- LaMg3Pd2 (space group P6/mmm): r²SCAN lanthanum site moment 0.11 μ_B, palladium site moment 0.04 μ_B
- Tl₂FePuO₈ (space group P-1): r²SCAN iron site moment 3.06 μ_B, plutonium site moment 1.87 μ_B
- MgMn₃Fe₃P₄ (space group P-6m2): r²SCAN manganese site moment 2.83 μ_B, iron site moment 1.02 μ_B
- Li₄TcH₆ (space group C2/c): r²SCAN technetium site moment 0.43 μ_B
- Mn2Si (space group P63/mmc): r²SCAN silicon site moment -0.13 μ_B
- Ni₁₄RuCu (space group Amm2): r²SCAN ruthenium site moment 1.20 μ_B, copper site moment 0.06 μ_B
- KZnPuS₃ (space group Cmcm): r2SCAN+rVV10 plutonium site moment 4.74 μ_B
- KFeCrS3 (space group P21/m): r²SCAN iron site moment 3.19 μ_B, chromium site moment -2.70 μ_B
- Fr₂KVF₆ (space group R-3m): r2SCAN+U vanadium site moment 1.55 μ_B
- ZrCo₄Au (space group F-43m): r²SCAN zirconium site moment -0.41 μ_B, cobalt site moment 1.83 μ_B
- K2PtCl6-type Cs₂RhCl₆: r2SCAN+rVV10 rhodium site moment 0.60 μ_B, chlorine site moment 0.04 μ_B
- RbCdPuBr₆ (space group P-31c): r2SCAN+rVV10 plutonium site moment 4.80 μ_B